Calculated properties

1. freestanding (011)-oriented Hf0.5Zr0.5O2 thin film 8 cation layers thick, cut from the ferroelectric orthorhombic Pca2_1 phase, polar axis c, Hf and Zr in alternate planes, at +3% biaxial strain, with 1 × (OH⁻ added on the positive face and H⁺ added on the negative face) per 40 Å² cell: r²SCAN on r²SCAN+rVV10 geometries (remark: not checked against measurements) surface energy per unit area (mean of both faces, relative to the equally strained crystal and free H2O at 0 K) 1.20 J/m², energy relative to the bulk monoclinic (P21/c) phase without strain and free H2O at 0 K 479.1 meV per cation, energy of the equally strained parent crystal relative to the unstrained bulk monoclinic (P21/c) phase 106.9 meV per cation
2. CuAl (C2/m), (100) surface, outer planes as cut: Cu/Al/Al/Cu at depths of 0.0/0.1/0.5/1.3 Å, axes: 12.1 × 4.1 × 6.9 Å: rev-vdW-DF2 (remark: not checked against measurements) surface energy per unit area 1.49 J/m²
3. CoSi2 (cobalt disilicide), (2 2 1) face, CaF₂ structure, non-reconstructed, cut off-axis from (111), complete Si–Co–Si sandwich atop each terrace, step-edge termination of minimum PBEsol energy midway between the Si-rich and Co-rich limits, fewest neighbors on Co (6), no excess of either element: r²SCAN+rVV10 on rescaled PBEsol geometries (remark: not checked against measurements) surface energy per unit area 2.14 J/m²
4. a free-standing (100) film of 6 cation layers cut from antipolar orthorhombic (Pbca) ZrO2, indexed on a 10.1 × 5.3 × 5.1 Å cell, 2×1 cell, bare: PBEsol on r²SCAN+rVV10 geometries (remark: not checked against measurements) surface energy per unit area (mean of both faces) 1.65 J/m², relative energy ΔE referenced to monoclinic P21/c bulk 498.9 meV per cation, relative energy of the parent bulk polymorph, referenced to bulk monoclinic P21/c 41.0 meV per cation, absolute difference in E_vac between the top and bottom surfaces 0.00 eV
5. a free-standing (101) film of 6 cation layers cut from rutile (P42/mnm) SnO2, with 1 × (O replaced by NH) on each face per 27 Å² cell: LDA on r²SCAN+rVV10 geometries (remark: not checked against measurements) surface energy per unit area (mean of both faces, relative to the crystal and free NH3 and H2O at 0 K) 1.99 J/m², energy relative to the bulk rutile (P42/mnm) phase and free NH3 and H2O at 0 K 562.8 meV per cation, formation energy per NH replacing one O of the pristine slab, using NH3 and producing H2O (negative if favorable) 0.322 eV
6. NiSi (nickel monosilicide) (Pnma), (1 0 1) face, outer planes as cut: Si/Si/Si/Si at depths of 0.0/0.6/1.4/2.0 Å, axes: 5.2 × 3.4 × 5.6 Å: RPBE//rev-vdW-DF2 (remark: not checked against measurements) surface energy per unit area (at mid-range chemical potentials) 2.06 J/m²
7. a free-standing (011) film of 8 cation layers cut from polar orthorhombic (Pca21) HfO2, polar axis c, with 1 × (O replaced by N on the positive face and O replaced by F on the negative face) per 37 Å² cell: r²SCAN on r²SCAN+rVV10 geometries (remark: not checked against measurements) surface energy per unit area (mean of both faces, relative to the crystal and free HF and NH3 and H2O at 0 K) 1.87 J/m², energy relative to the bulk monoclinic (P21/c) phase and free HF and NH3 and H2O at 0 K 604.7 meV per cation, relative energy of the parent bulk polymorph, referenced to bulk monoclinic P21/c 61.7 meV per cation, electron potential energy in vacuum outside the positive polar surface minus that outside the negative one -0.18 eV
8. PdAl (P213), (2 1 0) face, outer planes as cut: Pd/Al/Al/Pd at depths of 0.0/0.1/0.2/0.3 Å: RPBE//rev-vdW-DF2 (remark: not checked against measurements) surface energy per unit area 1.70 J/m²
9. free-standing TiO2(100) thin film (rutile, P42/mnm, 6 cation layers), pristine surface: PBEsol on r²SCAN+rVV10 geometries (remark: not checked against measurements) surface energy per unit area (mean of both faces) 0.81 J/m², absolute difference in E_vac between the top and bottom surfaces 0.00 eV
10. WAl5 (P6322), (10-10) face, outer planes as cut: Al3W/Al3W/Al4/AlW at depths of 0.0/1.4/2.8/4.2 Å: r²SCAN+rVV10//rev-vdW-DF2 (remark: not checked against measurements) surface energy per unit area (at mid-range chemical potentials) 2.32 J/m²
11. VAl3 (vanadium trialuminide) (I4/mmm), (1 0 3) face, outer planes as cut: Al/V/Al/Al at depths of 0.0/0.6/1.1/1.7 Å, axes: 3.8 × 3.8 × 8.3 Å: RPBE//rev-vdW-DF2 (remark: not checked against measurements) surface energy per unit area (at mid-range chemical potentials) 2.12 J/m²
12. freestanding (001)-oriented film of θ-phase Al2O3 (C2/m, 6 cation layers thick), indexed on a 11.8 × 2.9 × 5.6 Å cell, 2×1 cell, with 2 × (O replaced by 2 F) on each face per 34 Å² cell: r²SCAN on r²SCAN+rVV10 geometries (remark: not checked against measurements) surface energy per unit area (mean of both faces, relative to the crystal and free HF and H2O at 0 K) -0.78 J/m², energy relative to the bulk α (corundum, R-3c) phase and free HF and H2O at 0 K -84.1 meV per cation, energy of the crystal that it was cut from relative to the bulk α (corundum, R-3c) phase 54.6 meV per cation, reaction energy ΔEr of the pristine film with HF, releasing H2O, per O replaced by 2 F (negative if favourable) -3.504 eV, absolute difference in E_vac between the top and bottom surfaces 0.00 eV
13. a free-standing (10-10) film of 6 cation layers cut from wurtzite (P63mc) ZnO, 2×1 cell, with 1 NH3 taken up on each face per 34 Å² cell: LDA on r²SCAN+rVV10 geometries (remark: not checked against measurements) surface energy per unit area (mean of both faces, relative to the crystal and free NH3 at 0 K) 0.38 J/m², excess energy over bulk wurtzite (space group P63mc) and isolated NH3 at 0 K 65.7 meV per cation, integral adsorption energy per NH3, starting from the uncovered film (negative for exothermic uptake) -1.589 eV
14. MoSi2 (molybdenum disilicide) (I4/mmm), (1 0 2) face, outer planes as cut: Si/Mo/Si/Si at depths of 0.0/0.4/0.9/1.2 Å, axes: 3.2 × 3.2 × 7.9 Å: RPBE//rev-vdW-DF2 (remark: not checked against measurements) surface energy per unit area 2.12 J/m²
15. Pt2Si (I4/mmm), (101) surface, outer planes as cut: Pt/Si/Pt/Pt at depths of 0.0/0.8/1.7/3.3 Å, axes: 4.0 × 4.0 × 6.0 Å: rev-vdW-DF2 (remark: not checked against measurements) surface energy per unit area 1.49 J/m²
16. a free-standing (101) film of 3 cation layers cut from rutile (P42/mnm) GeO2, bare: PBEsol on r²SCAN+rVV10 geometries (remark: not checked against measurements; it may have no barrier to the lower form; only metastable) surface energy per unit area (mean of both faces) 1.62 J/m², total energy minus that of the bulk rutile (P42/mnm) phase 783.0 meV per cation, absolute difference in E_vac between the top and bottom surfaces 0.00 eV
17. RhSi (rhodium silicide) (Pnma), (1 0 1) face, outer planes as cut: Si/Si/Rh2/Rh2 at depths of 0.0/0.5/0.7/2.4 Å, axes: 5.6 × 3.1 × 6.4 Å: r²SCAN+rVV10//rev-vdW-DF2 (remark: not checked against measurements) surface energy per unit area 2.29 J/m²
18. Ni2Si (dinickel silicide) (Pnma), (1 1 1) face, outer planes as cut: Si/Si/Ni2/Si at depths of 0.0/0.2/0.4/0.6 Å, axes: 5.0 × 3.7 × 7.0 Å: RPBE//rev-vdW-DF2 (remark: not checked against measurements) surface energy per unit area (at mid-range chemical potentials) 1.76 J/m²
19. Pd2Si (palladium silicide) (P-62m), (10-11) face, outer planes as cut: PdSi/Si/Pd/Pd at depths of 0.0/0.5/0.7/1.2 Å: optB88-vdW//rev-vdW-DF2 (remark: not checked against measurements) surface energy per unit area (at mid-range chemical potentials) 1.62 J/m²
20. β-Ga2O3(-201) slab in vacuum (6 cation layers, bulk space group C2/m), 2×1 slab with H2O adsorbed on both sides, 2 per 45 Å² on each, indexed to a 12.2 × 3.0 × 5.8 Å cell: LDA on r²SCAN+rVV10 geometries (remark: the same calculation in r2SCAN+rVV10 missed its lab check) surface energy per unit area (mean of both faces, relative to the crystal and free H2O at 0 K) -0.09 J/m², integral adsorption energy per H2O, starting from the uncovered film (negative for exothermic uptake) -1.625 eV
21. NbSi2 (niobium disilicide) (P6422), (10-10) face, outer planes as cut: Nb2/Si/Si2/Nb at depths of 0.0/0.8/1.4/2.1 Å: rev-vdW-DF2 (remark: not checked against measurements) surface energy per unit area (at mid-range chemical potentials) 3.25 J/m², surface energy per unit area (Si-poor limit) 3.07 J/m², surface energy per unit area (Si-rich limit) 3.43 J/m²